bare monoclinic ZrO2(-111) slab, recoil ejection of O from the surface, kick 50° from the outward normal at a random open azimuth to the outermost O, which has 2 O-Zr bonds to the surface, 1.33 nm² cell at 0 K / r2SCAN meta-GGA / mean length of its O-Zr bonds to the surface (before the kick) 1.98 Å / Bader charge of the kicked O (before the kick) -1.20 e / mean Bader charge of the Zr bonded to it (before the kick) 2.62 e